First-principles data

formula, system, method, remark, result
pristine TiN(100), "Cl atom (bonded to Ta) of intact adsorbed TaCl5, coverage 0.86 per nm²", r²SCAN ΔSCF on r²SCAN+rVV10 geometries, "not checked against measurements; a charge-transfer final state, so the main line may lie higher", "chemical shift ΔEb of the Cl 2p3/2 photoelectron line against TaCl₅ vapour (Cl on Ta, 2.27 Å from its non-hydrogen neighbour) once the substrate's work function before adsorption is added -5.60 eV; final-state (screening) part of the Cl 2p3/2 shift (relative to Cl bonded to Ta in gaseous TaCl5, 2.27 Å from its heavy neighbour, after adding the adsorbate-free surface's work function) -1.84 eV"
amorphous InGaZnO₄ with 6.9 OH groups/nm², "Cl atom (bonded to Si; accepting 2 H bonds from O; one of 2 alike) of intact adsorbed Si2Cl6, coverage 0.86 per nm²", HSE06 ΔSCF on r²SCAN+rVV10 geometries, "not checked against measurements; one small patch, and a learned potential made the glass; the surface is metastable, as it has a lower form; at best metastable, as a reacted form is lower; a bond of the surface opens", Cl 2p3/2 core-level shift (CLS) from the line of Cl bound to Si in gas-phase Si₂Cl₆ -3.05 eV
pristine NiAl(110), "Cl atom (bonded to Al, and to Al of the surface; one of 2 alike) of intact adsorbed AlMeCl2, coverage 1.08 per nm²", PBEsol ΔSCF on r²SCAN+rVV10 geometries, not checked against measurements, "core-level Cl 2p3/2 binding-energy shift (relative to Cl bonded to Al in gaseous AlMeCl2, after adding the adsorbate-free surface's work function) -2.18 eV"
Mo(110) (clean surface), "Cl atom (bonded to 3 Mo of the surface) of the adsorbed product of the step MoOCl4 → MoOCl3* + Cl*, coverage 0.89 per nm²", RPBE ΔSCF on r²SCAN+rVV10 geometries, not checked against measurements; the product may have lower forms, Cl 2p3/2 core-level shift (CLS) from Cl bound to Mo in gas-phase MoOCl₄ after conversion to the vacuum scale by adding the adsorbate-free surface's work function -1.83 eV
bare Ir(111), "Cl atom (bonded to B) of intact adsorbed BCl3, coverage 0.98 per nm²", RPBE ΔSCF on r²SCAN+rVV10 geometries, "not checked against measurements; at best metastable, as a reacted form is lower", Cl 2p3/2 core-level shift (CLS) from Cl bound to B in gas-phase BCl₃ after conversion to the vacuum scale by adding the adsorbate-free surface's work function -2.87 eV
bare Al(111), "Cl atom (bonded to Al of the surface) of the adsorbed product of the step MoCl4* → MoCl3* + Cl* (earlier: MoCl5 dissociates at its bond to Cl), coverage 0.91 per nm²", PBEsol ΔSCF on r²SCAN+rVV10 geometries, not checked against measurements; the product may have lower forms, Cl 2p3/2 core-level shift (CLS) from Cl bound to H in gas-phase HCl after conversion to the vacuum scale by adding the adsorbate-free surface's work function -4.76 eV
"bare, unpassivated (0001) surface of the α polymorph of Al₂O₃", "Cl atom (bonded to Al of the surface; Cl-surface Al 2.12 Å) of reacted SiH2Cl2 (split into SiH2 (on O) and 2 × Cl (on Al)), coverage 0.73 per nm²", r²SCAN ΔSCF on r²SCAN+rVV10 geometries, not checked against measurements; other products may be lower, Cl 2p3/2 core-level shift (CLS) from the line of Cl bound to Si in gas-phase SiH₂Cl₂ -3.05 eV; initial-state term of ΔEB(Cl 2p3/2) relative to Cl attached to Si in SiH₂Cl₂ gas -2.05 eV; final-state term of ΔBE(Cl 2p3/2) vs. gas-phase SiH₂Cl₂ (reference Cl bonded to Si) -1.00 eV
bare RuAl(110), "Cl atom (bonded to Al and 2 Ru of the surface) of adsorbed atomic Cl, coverage 1.00 per nm²", r²SCAN ΔSCF on r²SCAN+rVV10 geometries, not checked against measurements, "Cl 2p3/2 core-level shift (CLS) from Cl bound to H in gas-phase HCl after conversion to the vacuum scale by adding the adsorbate-free surface's work function -3.78 eV; initial-state contribution to the Cl 2p3/2 core-level shift relative to Cl bonded to H in gas-phase HCl, with the work function of the adsorbate-free surface added 0.62 eV; final-state contribution to the Cl 2p3/2 core-level shift relative to Cl bonded to H in gas-phase HCl, with the work function of the adsorbate-free surface added -4.40 eV"
"Ru(0001), with a full layer of H in fcc hollows", "Cl atom (bonded to Al; one of 3 alike) of intact adsorbed AlCl3, coverage 0.99 per nm²", RPBE ΔSCF on r²SCAN+rVV10 geometries, not checked against measurements, Cl 2p3/2 core-level shift (CLS) from Cl bound to Al in gas-phase AlCl₃ after conversion to the vacuum scale by adding the adsorbate-free surface's work function -3.58 eV
(101)-oriented α-cristobalite SiO₂ with a single-silanol surface concentration of 4.9 × 10¹⁴ cm⁻², "Cl atom (in Cl2HHfO; bonded to Hf; one of 2 alike) of the adsorbed product of the step O-HfCl3* + H2O → O-HfCl2(OH)* + HCl (earlier: HfCl4 binds at O-H and loses Cl as HCl), coverage 0.61 per nm²", HSE06 ΔSCF on r²SCAN+rVV10 geometries, not checked against measurements; the product may have lower forms, Cl 2p3/2 core-level shift (CLS) from the line of Cl bound to Hf in gas-phase HfCl₄ -1.20 eV
"Si(100)-(2×1) with two H atoms per dimer, one at each end", "Cl atom (in C3H7Cl2Si; bonded to Si; one of 2 alike) of the adsorbed product of the step Si-H* + Si(nPr)Cl3 → Si-Si(nPr)Cl2* + HCl, coverage 0.85 per nm²", HSE06 ΔSCF on r²SCAN+rVV10 geometries, not checked against measurements; the product may have lower forms, core-level Cl 2p3/2 binding-energy shift (relative to Cl bonded to Si in gaseous Si(nPr)Cl3) -1.95 eV
"hydroxylated monoclinic HfO2(-111), with 2.3 terminal OH and 2.3 bridging OH per nm²", "Cl atom (bonded to Mo, and to Hf of the surface) of intact adsorbed MoO2Cl2, coverage 0.76 per nm²", HSE06 ΔSCF on r²SCAN+rVV10 geometries, not checked against measurements, Cl 2p3/2 core-level shift (CLS) from the line of Cl bound to Mo in gas-phase MoO₂Cl₂ -2.81 eV
"clean NiSi(010) (Pnma setting, b the shortest axis)", "Cl atom (in Cl4Mo; bonded to Mo, and to Ni of the surface) of reacted MoCl5 (split into Cl4Mo (on Ni and Si) and Cl (on Si)), coverage 0.89 per nm²", RPBE ΔSCF on r²SCAN+rVV10 geometries, "not checked against measurements; the thin slab distorts; the surface is metastable, as it has a lower form; other products may be lower", Cl 2p3/2 core-level shift (CLS) from Cl bound to H in gas-phase HCl after conversion to the vacuum scale by adding the adsorbate-free surface's work function -4.46 eV
clean Ge(100)-p(2×2) surface with asymmetric dimers, "Cl atom (in Cl2HSi; bonded to Si; one of 2 alike) of reacted SiHCl3 (split into Cl2HSi (on Ge) and Cl (on Ge)), coverage 0.78 per nm²", HSE06 ΔSCF on r²SCAN+rVV10 geometries, not checked against measurements; other products may be lower, Cl 2p3/2 core-level shift (CLS) from the line of Cl bound to Si in gas-phase SiHCl₃ -2.13 eV
NH₂/NH-terminated β-Si₃N₄(0001) with 6.0 NH₂ nm⁻² and 6.0 NH nm⁻², "Cl atom (in C2H6ClSi; bonded to Si; accepting an H bond from N) of the adsorbed product of the step N-H* + SiMe3Cl → N-SiMe2Cl* + CH4, coverage 0.67 per nm²", r²SCAN ΔSCF on r²SCAN+rVV10 geometries, not checked against measurements; the product may have lower forms, Cl 2p3/2 core-level shift vs. Si-bonded Cl in gaseous Me3SiCl -1.56 eV; initial-state part of the Cl 2p3/2 shift (relative to Cl bonded to Si in gaseous SiMe3Cl) -0.50 eV; final-state (screening) part of the Cl 2p3/2 shift (relative to Cl bonded to Si in gaseous SiMe3Cl) -1.06 eV
"AlN(10-10), with one OH on each top Al and one H on each top N", "Cl atom (in Cl3Si; bonded to Si; one of 3 alike) of reacted SiCl4 (split into Cl3Si (on O) and Cl (with no bond to the surface)), coverage 1.08 per nm²", PBEsol ΔSCF on r²SCAN+rVV10 geometries, "not checked against measurements; the surface is metastable, as it has a lower form; other products may be lower", Cl 2p3/2 core-level shift (CLS) from the line of Cl bound to Si in gas-phase SiCl₄ -2.23 eV
bare CoSi₂(111) slab whose topmost trilayer is Si–Co–Si, "Cl atom (in Cl3Hf; bonded to Hf) of reacted HfCl4 (split into Cl3Hf (on Co and Si) and Cl (on Co and Si)), coverage 0.91 per nm²", RPBE ΔSCF on r²SCAN+rVV10 geometries, not checked against measurements; other products may be lower, Cl 2p3/2 core-level shift (CLS) from Cl bound to Hf in gas-phase HfCl₄ after conversion to the vacuum scale by adding the adsorbate-free surface's work function -2.63 eV
distorted form of the adsorbate-free c-TaN(100) surface, "Cl atom (bonded to Mo, and to Ta of the surface; one of 2 alike) of intact adsorbed MoO2Cl2, coverage 0.65 per nm²", r²SCAN ΔSCF on r²SCAN+rVV10 geometries, "not checked against measurements; the thin slab distorts; the surface is metastable, as it has a lower form; the slab is probably too thin, so it may be 0.4 eV off", "Cl 2p3/2 core-level shift (CLS) from Cl bound to Mo in gas-phase MoO₂Cl₂ after conversion to the vacuum scale by adding the adsorbate-free surface's work function -4.04 eV; initial-state contribution to the Cl 2p3/2 core-level shift relative to Cl bonded to Mo in gas-phase MoO₂Cl₂, with the work function of the adsorbate-free surface added -1.84 eV; final-state contribution to the Cl 2p3/2 core-level shift relative to Cl bonded to Mo in gas-phase MoO₂Cl₂, with the work function of the adsorbate-free surface added -2.20 eV"